## a parallel bilayer of WS2 midway between AbA BcB and AbA CaC stacking, sites lettered from the bottom, anions in capitals, doped by two symmetric gates, carriers at 300 K, atoms held fixed
r2SCAN+rVV10 results
remark: not checked against measurements
electronic free energy relative to AbA BcB stacking with 3×10¹³ holes per cm²: 14.58 meV per unit cell
electronic free energy relative to AbA BcB stacking with 1×10¹³ holes per cm²: 14.12 meV per unit cell
electronic free energy relative to AbA BcB stacking with 0.3×10¹³ holes per cm²: 13.90 meV per unit cell
electronic free energy relative to AbA BcB stacking with no carriers: 13.79 meV per unit cell
electronic free energy relative to AbA BcB stacking with 0.3×10¹³ electrons per cm²: 13.81 meV per unit cell
electronic free energy relative to AbA BcB stacking with 1×10¹³ electrons per cm²: 13.81 meV per unit cell

## bilayer of MoSSe (Se-Mo-S from the bottom) on MoSSe (S-Mo-Se from the bottom) midway between AbA BcB and AbA CaC stacking, registry given bottom first, anions in caps, symmetric dual-gate FET doping, electronic T = 300 K, frozen ions
DFT (LDA) results
remark: not checked against measurements
electronic free energy relative to AbA BcB stacking with 3×10¹³ holes per cm²: 18.52 meV per unit cell
electronic free energy relative to AbA BcB stacking with 1×10¹³ holes per cm²: 17.93 meV per unit cell
electronic free energy relative to AbA BcB stacking with 0.3×10¹³ holes per cm²: 17.64 meV per unit cell
electronic free energy relative to AbA BcB stacking with no carriers: 17.50 meV per unit cell
electronic free energy relative to AbA BcB stacking with 0.3×10¹³ electrons per cm²: 17.51 meV per unit cell
electronic free energy relative to AbA BcB stacking with 1×10¹³ electrons per cm²: 17.49 meV per unit cell

## bilayer of WSSe (S-W-Se from the bottom) on WSSe (Se-W-S from the bottom) midway between AbA BcB and AbA CaC stacking, registry given bottom first, anions in caps, symmetric dual-gate FET doping, electronic T = 300 K, frozen ions
rev-vdW-DF2 results
remark: not checked against measurements
electronic free energy relative to AbA BcB stacking with 3×10¹³ holes per cm²: 17.95 meV per unit cell
electronic free energy relative to AbA BcB stacking with 1×10¹³ holes per cm²: 17.27 meV per unit cell
electronic free energy relative to AbA BcB stacking with 0.3×10¹³ holes per cm²: 16.96 meV per unit cell
electronic free energy relative to AbA BcB stacking with no carriers: 16.81 meV per unit cell
electronic free energy relative to AbA BcB stacking with 0.3×10¹³ electrons per cm²: 16.83 meV per unit cell
electronic free energy relative to AbA BcB stacking with 1×10¹³ electrons per cm²: 16.84 meV per unit cell